DFT-PBEsol gives O diffusion along the coincidence interface of Cu(111) with Al-terminated α-Al2O3(0001) (matched at 13:4 surface cells, rotated by 13.9°, Al2O3 strained by -4.2% and -4.2%) (remark: the same calculation in r2SCAN missed its lab check; an idealized interface; the cell's two interfaces act on each other across the thin layer) a segregation energy from its most stable site in bulk Cu (negative if bound) of -2.57 eV.
DFT-r2SCAN predicts that cobalt diffusion along the Σ5 (210)[001] symmetric tilt grain boundary in fcc copper (remark: this method missed its lab check) has a segregation energy from its most stable site in bulk Cu (negative if bound) of -0.01 eV.